Simulation summary

- HfTiGe2 (space group Cmmm), +0.75% biaxial strain in the (100) plane: PET-MAD-S 1.6 (machine-learned potential) volume 17.3 Å³ per atom
- Si3CGe2 (space group P3m1): DFT-PBEsol volume 17.3 Å³ per atom